Computed values

With r2SCAN+rVV10, we obtain for triclinic C12H32Cl2MgN4O6 (P-1) a mean Bader charge (N) of -1.32 e, a mean Bader charge (H) of 0.14 e, a mean Bader charge (Mg) of 1.78 e, a mean Bader charge (C) of 0.71 e, a mean Bader charge (O) of -1.30 e and a mean Bader charge (Cl) of -0.78 e. Calculations on Ir4PdAl5 (P4/mmm) with r²SCAN yield a mean Bader charge (Ir) of -2.36 e, a mean Bader charge (Pd) of -1.59 e and a mean Bader charge (Al) of 2.21 e. Calculations on AgZn3(CO3)4 (C2) with r²SCAN yield a mean Bader charge (Ag) of 1.05 e, a mean Bader charge (Zn) of 1.48 e, a mean Bader charge (C) of 2.39 e and a mean Bader charge (O) of -1.25 e. Calculations on tetragonal intermetallic TiCrMn2 (P4/mmm) with r²SCAN yield a mean Bader charge (Ti) of 1.02 e, a mean Bader charge (Cr) of 0.16 e and a mean Bader charge (Mn) of -0.59 e. With r²SCAN, we obtain for orthorhombic CaGa4S7 (calcium gallium sulfide) (Pmn2_1) a mean Bader charge (Ca) of 1.59 e, a mean Bader charge (Ga) of 1.31 e and a mean Bader charge (S) of -0.98 e. With r²SCAN, we obtain for monoclinic HfZr2Ni2Pt2As4 (Pm) a mean Bader charge (Hf) of 1.82 e, a mean Bader charge (Zr) of 1.65 e, a mean Bader charge (Ni) of -0.20 e, a mean Bader charge (Pt) of -0.91 e and a mean Bader charge (As) of -0.73 e. Calculations on cubic intermetallic RbK2Bi (Fm-3m) with r2SCAN+rVV10 yield a mean Bader charge (Rb) of 0.68 e, a mean Bader charge (K) of 0.69 e and a mean Bader charge (Bi) of -2.06 e. With r²SCAN, we obtain for hexagonal Hf3CoGa3Ge2 (hafnium cobalt gallium germanide) (P-62m) a mean Bader charge (Hf) of 1.45 e, a mean Bader charge (Co) of -0.92 e, a mean Bader charge (Ga) of -0.14 e and a mean Bader charge (Ge) of -1.51 e. Calculations on Ac3SbS6 (Cmc21) with r2SCAN+rVV10 yield a mean Bader charge (Ac) of 2.10 e, a mean Bader charge (Sb) of 1.23 e and a mean Bader charge (S) of -1.25 e. With r²SCAN, we obtain for tetragonal Ca2FeIr4Si3 (calcium iron iridium silicide) (P-4m2) a mean Bader charge (Ca) of 1.43 e, a mean Bader charge (Fe) of 0.58 e, a mean Bader charge (Ir) of -1.70 e and a mean Bader charge (Si) of 1.12 e. Calculations on tetragonal Sr2CoN2 (strontium cobalt nitride) (I4/mmm) with r²SCAN yield a mean Bader charge (Sr) of 1.46 e, a mean Bader charge (Co) of 0.40 e and a mean Bader charge (N) of -1.66 e. With r²SCAN, we obtain for orthorhombic intermetallic Ta3Al (Cmcm) a mean Bader charge (Ta) of -0.04 e and a mean Bader charge (Al) of 0.11 e. Calculations on Pd5PtSb2 (Pbam) with r²SCAN yield a mean Bader charge (Pd) of -0.17 e, a mean Bader charge (Pt) of -0.51 e and a mean Bader charge (Sb) of 0.69 e. Calculations on CaU2O7 (R-3m) with r²SCAN yield a mean Bader charge (Ca) of 1.63 e, a mean Bader charge (U) of 3.02 e and a mean Bader charge (O) of -1.09 e. Calculations on Y5Zr3 (Cmmm) with r²SCAN yield a mean Bader charge (Y) of 0.78 e and a mean Bader charge (Zr) of -1.30 e. With r2SCAN+rVV10, we obtain for monoclinic K3CeY2S6 (potassium cerium yttrium sulfide) (C2/m) a mean Bader charge (K) of 0.80 e, a mean Bader charge (Ce) of 1.88 e, a mean Bader charge (Y) of 2.04 e and a mean Bader charge (S) of -1.39 e. Calculations on monoclinic C8H15Cl3N2O4 (P2_1) with r2SCAN+rVV10 yield a mean Bader charge (C) of 0.58 e, a mean Bader charge (H) of 0.22 e, a mean Bader charge (O) of -1.27 e, a mean Bader charge (N) of -1.17 e and a mean Bader charge (Cl) of -0.18 e. With r²SCAN, we obtain for orthorhombic Sc4CuGaO (scandium copper gallium oxide) (Cmcm) a mean Bader charge (Sc) of 1.47 e, a mean Bader charge (Cu) of -2.16 e, a mean Bader charge (Ga) of -2.19 e and a mean Bader charge (O) of -1.53 e. Calculations on TlCuPO4 (C2/c) with r2SCAN+U yield a mean Bader charge (Tl) of 0.82 e, a mean Bader charge (Cu) of 1.25 e, a mean Bader charge (P) of 3.85 e and a mean Bader charge (O) of -1.48 e. With r²SCAN, we obtain for hexagonal LuNi4B (lutetium nickel boride) (P6/mmm) a mean Bader charge (Lu) of 1.67 e, a mean Bader charge (Ni) of -0.34 e and a mean Bader charge (B) of -0.32 e. Calculations on hexagonal intermetallic VRh3 (P6_3/mmc) with r²SCAN yield a mean Bader charge (V) of 1.28 e and a mean Bader charge (Rh) of -0.43 e. Calculations on monoclinic K3LiNp2Te6 (potassium lithium neptunium telluride) (C2/m) with r2SCAN+rVV10 yield a mean Bader charge (K) of 0.79 e, a mean Bader charge (Li) of 0.91 e, a mean Bader charge (Np) of 1.74 e and a mean Bader charge (Te) of -1.13 e. With r²SCAN, we obtain for monoclinic MoAs4 (molybdenum arsenide) (C2/c) a mean Bader charge (Mo) of 0.71 e and a mean Bader charge (As) of -0.18 e. Calculations on orthorhombic ScVO2Br2 (Pmm2) with r2SCAN+U+rVV10 yield a mean Bader charge (Sc) of 2.04 e, a mean Bader charge (V) of 1.85 e, a mean Bader charge (O) of -1.33 e and a mean Bader charge (Br) of -0.62 e. Calculations on orthorhombic RaV2O6 (radium vanadium oxide) (C222) with r²SCAN yield a mean Bader charge (Ra) of 1.73 e, a mean Bader charge (V) of 2.26 e and a mean Bader charge (O) of -1.04 e. With r²SCAN, we obtain for SrYGa2 (P4/mmm) a mean Bader charge (Sr) of 1.27 e, a mean Bader charge (Y) of 1.49 e and a mean Bader charge (Ga) of -1.38 e. Calculations on orthorhombic ZnMnSiO4 (Cmcm) with r2SCAN+U yield a mean Bader charge (Zn) of 1.33 e, a mean Bader charge (Mn) of 1.58 e, a mean Bader charge (Si) of 3.30 e and a mean Bader charge (O) of -1.55 e. With r2SCAN+rVV10, we obtain for tetragonal NiFeTe2 (nickel iron telluride) (P-4m2) a mean Bader charge (Ni) of -0.03 e, a mean Bader charge (Fe) of 0.59 e and a mean Bader charge (Te) of -0.28 e. With r2SCAN+rVV10, we obtain for monoclinic NiSb2Se4 (C2/m) a mean Bader charge (Ni) of 0.69 e, a mean Bader charge (Sb) of 1.00 e and a mean Bader charge (Se) of -0.67 e. With r²SCAN, we obtain for tetragonal intermetallic MnZn2 (I4/mmm) a mean Bader charge (Mn) of 0.41 e and a mean Bader charge (Zn) of -0.21 e. With r²SCAN, we obtain for tetragonal intermetallic VNi4Zn3 (P4/mmm) a mean Bader charge (V) of 0.89 e, a mean Bader charge (Ni) of -0.38 e and a mean Bader charge (Zn) of 0.21 e. With r²SCAN, we obtain for tetragonal intermetallic MnPt3 (I4/mmm) a mean Bader charge (Mn) of 1.12 e and a mean Bader charge (Pt) of -0.37 e.